Simulation summary

With r2SCAN+rVV10, we obtain for a nanosheet of BaV2F12 [P1] (layer count 1) a cleaving energy of 0.16 J m-2.